Computed values

With optB88-vdW, we obtain for ZnTiN2 (space group I-42d) (+3.38% shear strain between [001] and [100]) a computed minimum direct band gap of 2.538 eV. Calculations on FrCsAgGaCl6 (space group F-43m, cubic) with HSE06 hybrid DFT yield a computed band-gap energy of 2.40 eV. With HSE06 hybrid DFT, we obtain for In2Al3GaAs4P2 (space group Cm, monoclinic) a computed band-gap energy of 1.38 eV. With HSE06 hybrid DFT, we obtain for In3GaAs4 (space group Amm2, orthorhombic) (remark: doubtful: it includes the strain energy of another functional's geometry) an enthalpy of mixing ΔH_mix from the P42/mnm end members InAs and GaAs of 17.14 meV/atom. Calculations on MgScRuCu (space group F-43m, cubic) with DFT (PBEsol) yield a lowest optical phonon frequency at Γ (imaginary shown as negative) of 130.4 cm^-1, a dimensionless electron–phonon coupling λel-ph of 0.105 and an average distance an electron travels between collisions at room temperature of 20.15 nm. With r²SCAN+D3(BJ), we obtain for RbKMgH4 (space group I4mm, tetragonal) (at 10 GPa) a computed minimum direct band gap of 4.332 eV. With PET-OMat-S (machine-learned potential), we obtain for SrCdCu2As2 (space group P-3m1) a G_VRH of 22.13 GPa, a Hill-averaged Young's modulus of 59.70 GPa, a C11 of 144.4 GPa, a C12 of 59.59 GPa, a C13 of 36.07 GPa and a C33 of 77.74 GPa. With vdW-DF3-opt1, we obtain for Na4CsI5 (space group Immm, orthorhombic) a heat of formation of -1.57 eV per atom. With DFT (PBEsol), we obtain for Sc2InN3 (space group C2/m) a heat of formation of -1.29 eV per atom. With DFT-LDA, we obtain for Hf2TiGeO8 (space group C222, orthorhombic) a V/N of 12.2 A^3/atom. With HSE06 hybrid DFT, we obtain for Rh3Cu6InSn2 (space group C2/m, monoclinic) (+3% shear strain between [010] and [100]) a density of electronic states g(E) within roughly 0.4 eV on either side of the Fermi level of 0.323 states/eV per atom, an elastic strain energy of 2.387 meV/atom and a shear component of the stress tensor of 1.758 GPa. Calculations on InGaTe3 (space group Cmc21, orthorhombic) with HSE06+D3(BJ) yield a V/N of 30.3 A^3/atom. Calculations on Nb3Mn2Ag (space group P4/mmm, tetragonal) with r2SCAN meta-GGA yield an a-axis lattice constant of 2.979 Å, a unit-cell edge length c of 10.46 Å, a density of 8.881 g cm⁻³, a mean nearest-neighbour (NN) spacing of 2.673 Å and an avg. distance from Ag to its 12 NNs of 2.992 Å. Calculations on Pb5SnS4Se2 (space group P-3m1, trigonal) with SevenNet-l3i5 (machine-learned potential) yield a heat of formation of -0.52 eV per atom. With DFT (PBEsol), we obtain for La2Zn3Ge (space group Pmm2) a heat of formation of -0.50 eV per atom. Calculations on Tl2PBi (space group I-42d, tetragonal) (on the lattice of In2PBi) with r2SCAN meta-GGA yield a mean nearest-neighbour (NN) spacing of 2.663 Å and a Tl-site bond length averaged over the 4 nearest neighbours of 2.742 Å. With r2SCAN meta-GGA, we obtain for ZrScAu2 (space group P4mm, tetragonal) a density of electronic states g(E) within roughly 0.4 eV on either side of the Fermi level of 0.877 states/eV per atom and a largest normal-mode wavenumber at the simulation cell's Brillouin-zone center of 233.9 cm^-1. Calculations on IrAsSe (space group P213, cubic) with HSE06 hybrid DFT yield a computed band-gap energy of 2.18 eV. With DFT (PBEsol), we obtain for Ag2GaAlSe4 (space group I-4, tetragonal) an electron effective mass m* of 0.08 m_e. Calculations on MgSnAs2 (space group Pna21, orthorhombic) with r2SCAN meta-GGA yield a V/N of 27.7 A^3/atom. With r2SCAN meta-GGA, we obtain for LaAg2Al3 (space group P6/mmm, hexagonal) (on the lattice of LaPd2Al3) a mean nearest-neighbour (NN) spacing of 2.741 Å and an Ag-site bond length averaged over the 6 nearest neighbours of 2.655 Å. Calculations on Sr10MgCd (space group I4/mmm, tetragonal) with r2SCAN meta-GGA yield a V/N of 49.3 A^3/atom. Calculations on K4Li4Se3S (space group I4mm, tetragonal) with DFT (PBEsol) yield a V/N of 23.1 A^3/atom. With HSE06 hybrid DFT, we obtain for K2SnBr4 (space group C2/m, monoclinic) a computed band-gap energy of 3.11 eV. Experimentally, unstrained GaS (P63/mmc) has a band gap of 2.5 eV. Calculations on 2H-GaS (+3.6% shear strain between [1-100] and [0001]) with evGW0@r²SCAN yield a computed band-gap energy of 2.89 eV. Calculations on K2N3Br (space group P4/mbm) with DFT (PBEsol) yield a lowest optical phonon frequency at Γ (imaginary shown as negative) of 54.94 cm^-1, a mean electronic dielectric constant ε∞ of 2.759, a directionally averaged long-wavelength refractive index of 1.661 and a birefringence Δn (ne − no) of -0.136. Calculations on Ge2Si3 (space group R3m, rhombohedral) with DFT (PBEsol) (remark: without LO-TO splitting) yield an ω_max(Γ) of 483 cm^-1. With HSE06 hybrid DFT, we obtain for MoAs (space group P-6m2, hexagonal) (on the lattice of MoP) a computed band-gap energy of 0.00 eV. With PET-OMat-S (machine-learned potential), we obtain for InGa2P3 (space group I-4m2, tetragonal) (+1.2% biaxial strain in the (001) plane) a lowest optical phonon frequency at Γ (imaginary shown as negative) of 73.84 cm^-1, an orientation-averaged phonon thermal conductivity at room temperature of 42.58 W m-1 K-1, a κL perpendicular to c at room temperature of 48.51 W m-1 K-1 and a mean phonon thermal conductivity κph at room temperature, excluding phonon-isotope scattering of 44.20 W m-1 K-1. Calculations on Ir3Zn (space group I4/mmm, tetragonal) with HSE06 hybrid DFT yield a bulk modulus K of 307 GPa. Calculations on ScHOSe (space group P21/m, monoclinic) with DFT (PBEsol) yield a computed minimum direct band gap of 1.812 eV. With HSE06 hybrid DFT, we obtain for Sn3Se4 (space group C2/m, monoclinic) a V/N of 27.9 A^3/atom.